Simulation summary

DFT (r2SCAN) run on wurtzite GaN (space group P6_3mc), Al at the Ga position neighboring Li at the Ga position, charge -2 (remark: such values missed their lab check, which had only other elements) finished: initial-state Ga 2p binding-energy shift from the perfect crystal (mean over 4 atoms 2.7 Å from the defect's centre) = -0.94 eV, initial-state Ga 2p binding-energy shift from the perfect crystal (mean over 2 atoms 3.5 Å from the defect's centre) = -0.94 eV, initial-state Ga 2p binding-energy shift from the perfect crystal (one atom 4.2 Å from the defect's centre) = -0.92 eV